DFT results

r2SCAN gives Mg₆Ni₁₈Ge₈Si₇ (space group Pm3̄) (NM calculation) a formation energy of -0.4 eV per atom. r2SCAN+rVV10 predicts that LaBiRuO₅ (space group Imm2) has a formation energy of -2.0 eV per atom. r2SCAN+rVV10 gives MgGe₂Bi₂ (space group P3) a formation energy of 0.0 eV per atom. r2SCAN+rVV10 predicts that Bi₂GeTe₄ (space group R3̄m) has a formation energy of -0.2 eV per atom. Experiment gives it a formation enthalpy of -114 kJ/mol. r2SCAN predicts that Ti₂Co₂NiCuZnIn (space group P4/nmm) has a formation energy of -0.3 eV per atom. r2SCAN predicts that AgNbO₄ (space group C2) has a formation energy of -1.7 eV per atom. r2SCAN+rVV10 predicts that MgCdS2 (space group P2/m) has a formation energy of -1.2 eV per atom. r2SCAN+rVV10 predicts that Co₂Au₂Se₅ (space group P2₁/m) has a formation energy of -0.2 eV per atom. r2SCAN+U gives VOF (space group P41212) a formation energy of -2.8 eV per atom. r2SCAN+U predicts that Ni3SiO5 (space group R-3m) has a formation energy of -1.9 eV per atom. r2SCAN gives SrBiRuO₆ (space group P312) a formation energy of -1.6 eV per atom. r2SCAN gives CaLaNi (space group Cmcm) a formation energy of -0.2 eV per atom. r2SCAN gives VMo₂ (space group C2/m) a formation energy of -0.1 eV per atom. r2SCAN+rVV10 gives Ta₃Ir₃Bi₂ (space group P2₁/m) a formation energy of -0.4 eV per atom. r2SCAN+U gives copper diarsenate (Cu₂As₂O₇) (space group C2/m) a formation energy of -1.2 eV per atom. r2SCAN gives BaWF8 (space group P-1) a formation energy of -3.3 eV per atom. r2SCAN gives In₂SiO₅ (space group Pnma) a formation energy of -2.3 eV per atom. r2SCAN gives Li₂Sc₃P₃S (space group R3m) a formation energy of -1.6 eV per atom. r2SCAN predicts that Zn₃In₂O₄ (space group R3̄m) has a formation energy of -1.4 eV per atom. r2SCAN+rVV10 gives Na2Cd12Se2S13 (space group P1) a formation energy of -0.8 eV per atom. r2SCAN gives CaZn₂O₃ (space group R3m) a formation energy of -2.1 eV per atom. r2SCAN gives U₂TiC₂ (space group Cmce) a formation energy of -0.5 eV per atom. r2SCAN gives Al₂TaO₅ (space group P2₁/c) a formation energy of -3.1 eV per atom. r2SCAN+rVV10 gives Zr₂SnO₆ (space group Pbcn) a formation energy of -3.1 eV per atom. r2SCAN+rVV10 gives Bi2RuO7 (space group P21) a formation energy of -1.1 eV per atom. r2SCAN+U predicts that GaAlVO4 (space group Imma) has a formation energy of -2.6 eV per atom. r2SCAN+rVV10 predicts that MgPNS₂ (space group P2₁/c) has a formation energy of -0.8 eV per atom. r2SCAN predicts that Ba2LuO3(O2) (space group P4/mmm) has a formation energy of -2.4 eV per atom. r2SCAN predicts that Pt₂BeSi (space group Pmn2₁) has a formation energy of -0.7 eV per atom. r2SCAN+rVV10 predicts that LiZrON (space group Pmmn) has a formation energy of -2.4 eV per atom. r2SCAN predicts that Ti₂NiB₃ (space group Pmmm) has a formation energy of -0.9 eV per atom. r2SCAN+rVV10 predicts that BiCu₃SnS₄ (space group Cm) has a formation energy of -0.2 eV per atom.